{"compound": "ScV2CoH6", "space_group": "Amm2", "method": "PBEsol+U", "density of states within about 0.2 eV of the Fermi level [states/eV per atom]": 0.500}
{"compound": "NbTiS4", "space_group": "Pmn21", "method": "LAK", "density of states within about 0.4 eV of the Fermi level [states/eV per atom]": 0.428}
{"compound": "YCrGe₃", "space_group": "P6₃/mmc", "system": "no spin", "method": "r²SCAN", "remark": "doubtful: it includes the strain energy of another functional's geometry", "energy relative to the ferromagnetic start [meV per Cr atom]": 515.0}
{"compound": "CuGaBTe₄", "space_group": "I-4", "system": "-2% uniaxial strain along [001]", "method": "AM05", "volume [Å³/atom]": 26}
{"compound": "ScAlN₂", "space_group": "R-3m", "method": "PBE", "density [g/cm³]": 4.148, "mean distance to the nearest neighbour [Å]": 2.138, "lattice constant a [Å]": 3.049, "lattice constant c [Å]": 29.81, "mean distance from the Al site to its 6 nearest neighbours [Å]": 2.103}
{"compound": "AuBS₂", "space_group": "I-42d", "method": "PET-OMAD-S (machine-learned potential)", "formation energy [eV/atom]": -0.1}
{"compound": "InGaO3", "space_group": "Cm", "system": "-2% uniaxial strain along [010]", "method": "PBEsol", "remark": "doubtful", "hole mass (harmonic mean over directions) [m_e]": 1.838}
{"compound": "NbW", "space_group": "I41/amd", "system": "-3% biaxial strain in the (110) plane, other dimensions held", "method": "SevenNet-l3i5 (machine-learned potential)", "energy relative to the unstrained cell [meV/atom]": 56.42, "mean in-plane stress, positive in tension [GPa]": -19.20}
{"compound": "CsKTeCl₆", "space_group": "F-43m", "system": "+1.5% biaxial strain in the (111) plane", "method": "r2SCAN+D3(BJ)", "hole mass (harmonic mean over directions) [m_e]": 2.411}
{"compound": "trigonal Se", "space_group": "P3221", "system": "-1% biaxial strain in the (0001) plane", "method": "r2SCAN+rVV10", "energy relative to the unstrained cell [meV/atom]": 0.543, "mean in-plane stress, positive in tension [GPa]": -0.222}
{"compound": "MgSnO₂", "space_group": "P4mm", "method": "rev-vdW-DF2", "volume [Å³/atom]": 18}
{"compound": "CaHfNi₁₀", "space_group": "P6/mmm", "method": "PBEsol", "density [g/cm³]": 8.851, "mean distance to the nearest neighbour [Å]": 2.430, "lattice constant a [Å]": 4.725, "lattice constant c [Å]": 7.815, "mean distance from the Ni site to its first shell of neighbours [Å]": 2.464}
{"compound": "Ga₂NAs", "space_group": "P-4m2", "system": "+2.25% shear strain between [001] and [110]", "method": "PBE", "mean distance to the nearest neighbour [Å]": 2.161, "shortest distance from Ga to its first shell of neighbours [Å]": 2.085, "longest distance from Ga to its first shell of neighbours [Å]": 2.094}
{"compound": "Mg₄TiN₄", "space_group": "P-43m", "system": "on the lattice of Mg4ZrN4", "method": "HSEsol", "calculated smallest direct gap [eV]": 3.713}
{"compound": "Ta₂Nb₄CN₂", "space_group": "C2", "method": "SCAN", "density of states within about 0.2 eV of the Fermi level [states/eV per atom]": 0.305}
{"compound": "HfGeO₄", "space_group": "C2/m", "method": "r²SCAN", "hole mass (harmonic mean over directions) [m_e]": 2.322}